DFT results

Formula & Space group & System & Method & Remark & Result & experiment \\
\hline
InBNP & P3m1 & - & HSEsol & - & theoretical band gap E$_{g}$ 0.65 eV & - \\
SrSnO$_{3}$ (strontium tin oxide) & Pm-3m & on the lattice of SrRuO3 & PBEsol & - & Voigt–Reuss–Hill shear modulus 124.3 GPa; Young's modulus (Voigt–Reuss–Hill average) 321.5 GPa; C11 496.5 GPa; C12 140.9 GPa; C44 97.44 GPa & - \\
Cr2PCl & P-4m2 & - & BLYP & without LO-TO splitting & maximum zone-center phonon frequency (no LO-TO splitting) 356 1/cm & - \\
ZrSe$_{2}$ (zirconium selenide) & - & isolated sheet, +6% uniaxial strain in its plane, at right angles to a shortest lattice vector & PBEsol & - & lowest zone-centre optic mode frequency (negative when imaginary) 91.78 1/cm & - \\
ordered Mo$_{0.25}$W$_{0.75}$S$_{0.5}$Se$_{1.5}$ & - & isolated sheet, -1.5% biaxial strain in its plane & HSE06@PBE & doubtful & E$_{vac}$ − E$_{VBM}$ 5.21 eV & - \\
AlIn2N3 & P-3m1 & - & PET-OMat-S+D3(BJ) (machine-learned potential) & - & atomic volume 11.2 Å3/atom & - \\
TaVAs2Br2 & - & isolated sheet, -0.5% in-plane biaxial strain & PET-OMat-S (machine-learned potential) & - & strain energy 0.373 meV atom⁻¹; mean in-plane 2D stress (positive = tensile) -0.342 N/m & - \\
YTaO$_{4}$ (yttrium tantalum oxide) & P-4m2 & - & PBEsol & - & unit cell dimension a 3.555 angstrom; lattice parameter c 5.320 angstrom; mass density 8.247 g/cm³; mean nearest-neighbour (NN) spacing 2.097 angstrom; smallest first-neighbour distance of tantalum 2.024 angstrom; d$_{max}$ from Ta to its first coordination shell 2.271 angstrom & YTaO4 (phase not stated): density = 7.5 g/cm³ (Nb-activated phosphor) \\
ZrSiC$_{2}$ & P6$_{3}$mc & - & HSE06@PBE & - & theoretical direct band gap 1.704 eV & - \\
Mg$_{3}$S$_{2}$Se & P31m & - & PET-OMat-S (machine-learned potential) & - & atomic volume 24.3 Å3/atom & - \\
Zn2Cd2Se3Te & P3m1 & - & PBEsol & - & B$_{0}$ 54 GPa & - \\
MoSiAs & P4/nmm & - & MACE-MPA-0 (machine-learned potential) & - & lowest zone-centre optic mode frequency (negative when imaginary) 118.7 1/cm & - \\
intermetallic Fe$_{4}$Ni & I4/mmm & - & r²SCAN+rVV10 & - & theoretical band gap E$_{g}$ 0.00 eV & - \\
BAl2AsSb2 & Cm & - & PBEsol & - & Voigt–Reuss–Hill shear modulus 42.19 GPa; Young's modulus (Voigt–Reuss–Hill average) 105.8 GPa; ν$_{VRH}$ 0.254; calculated Vickers hardness (empirical relation) 6.370 GPa; longitudinal sound velocity v$_{l}$ (polycrystalline) 5.270 km s⁻¹ & - \\
SnGe$_{2}$O$_{6}$ & C222 & - & PBE & doubtful & hole effective mass (harmonic mean over directions) 3.732 mₑ & - \\
α-Ge$_{3}$N$_{4}$ & - & +1% biaxial strain in the (0001) plane, other dimensions held & HSE06@PBE & - & theoretical band gap E$_{g}$ 3.70 eV & - \\